DFT results

r²SCAN run on ScMgAu4 (C2/m) finished: reflectance (450 nm) = 43 %, reflectance (550 nm) = 49 %, reflectance (633 nm) = 55 %, reflectance (650 nm) = 56 %
r²SCAN+rVV10 run on Ni2AsSe2 (P63/mmc) finished: reflectance (450 nm) = 62 %, reflectance (550 nm) = 57 %, reflectance (633 nm) = 57 %, reflectance (650 nm) = 56 %
r²SCAN run on LaScCu2As4 (P4mm) finished: reflectance (450 nm) = 48 %, reflectance (550 nm) = 46 %, reflectance (633 nm) = 46 %, reflectance (650 nm) = 47 %
r²SCAN run on TiFeAl (Cmcm) finished: reflectance (450 nm) = 50 %, reflectance (550 nm) = 49 %, reflectance (633 nm) = 51 %, reflectance (650 nm) = 52 %
r²SCAN run on V4AlC2 (Cmcm) finished: reflectance (450 nm) = 52 %, reflectance (550 nm) = 52 %, reflectance (633 nm) = 51 %, reflectance (650 nm) = 51 %
r²SCAN run on La2Ni3PdSi4 (P-4m2) finished: reflectance (450 nm) = 42 %, reflectance (550 nm) = 45 %, reflectance (633 nm) = 46 %, reflectance (650 nm) = 47 %
r²SCAN run on Sr2Pd3ZnGe4 (P-4m2) finished: reflectance (450 nm) = 46 %, reflectance (550 nm) = 58 %, reflectance (633 nm) = 64 %, reflectance (650 nm) = 65 %
r²SCAN run on ZrCuAu (I4mm) finished: reflectance (450 nm) = 44 %, reflectance (550 nm) = 54 %, reflectance (633 nm) = 55 %, reflectance (650 nm) = 55 %